First-principles data

crystal, system, method, remark, isotropic ¹¹⁵In HFCC [MHz], principal value of A(¹¹⁵In) with the smallest magnitude [MHz], second-strongest principal hyperfine coupling to the indium-115 nucleus [MHz], ¹¹⁵In A-tensor principal value (largest by absolute value) [MHz]
amorphous InGaZnO4, "In atom (neighbours O at 2.06, 2.08, 2.11, 2.14 and 2.17 Å; nearest metal Ga at 3.07 Å; 3.7 Å from the defect) at an O vacancy (charge +1; the missing O was bonded to 1 In, 2 Ga and 1 Zn; nearest metals Ga at 1.8 Å, Zn at 2.1 Å, In at 2.3 Å, Ga at 2.3 Å and Ga at 3.4 Å)", HSE06 on r²SCAN geometries, not checked against measurements; a learned potential made the glass; it may ionize in a larger cell; this method's Ga and In couplings were 30 to 70% too small in two measured radicals; the isotropic part lacks core polarization; this form is never the stable one in HSE06, 74.4, 73.8, 74.2, 75.2